Computed values

optB88-vdW//rev-vdW-DF2 gives the reaction WOCl4(g) + 1/2 (CH3)2NNH2(g) → W(s) + CO(g) + 1/2 N2(g) + 4 HCl(g) (remark: this method missed its lab check, putting depositions too far uphill) an electronic reaction energy of 3.43 eV, a reaction free energy with each gas at 1 bar (200 °C) of 0.28 eV, a reaction free energy with each gas at 1 bar (300 °C) of -0.28 eV and a reaction free energy with each gas at 1 bar (400 °C) of -0.83 eV.
RPBE on r²SCAN+rVV10 geometries gives an orthorhombic (Pca2_1) Hf0.5Zr0.5O2(001) ferroelectric capacitor with W(110) electrodes at zero bias (8 cation planes thick, ordered alloy, bcc W strained to fit the film, abrupt single-domain model, polarization counted from cubic fluorite, with Zr in place of all the outermost cations at its top interface, polarized toward the top interface) (remark: not checked against measurements) a shift of the top interface's electron barrier from the stoichiometric interface's of 0.09 eV.
r²SCAN ΔSCF on r²SCAN+rVV10 geometries predicts that an O atom (bonded to H and C; donating an H bond to O) of intact adsorbed acetic acid on bare (111) slab of bixbyite-phase In2O3 (at a coverage of 0.56/nm²) (remark: not checked against measurements; at best metastable, as a reacted form is lower) has a core-level O 1s binding-energy shift (relative to O bonded to H and C in gaseous AcOH) of -3.11 eV, an initial-state part of the O 1s shift (relative to O bonded to H and C in gaseous AcOH) of -1.47 eV and a final-state (screening) part of the O 1s shift (relative to O bonded to H and C in gaseous AcOH) of -1.64 eV.
r2SCAN meta-GGA predicts that cleavage through a sheet of interstitial H in the (111) plane of Rh in Fm-3m (5.33 H per nm² or 1 per 3 primitive cells of the plane, neutral cell, cut between atomic planes 2.19 Å apart, with H on the relaxed surface after cleaving) (remark: r2SCAN probably overstates the clean faces' magnetism) has a Bader charge of H of -0.18 e, a shortest H-Rh distance of 1.841 Å, a height of H above the outermost host atom of 0.95 Å and a magnetic moment of H of 0.00 μB.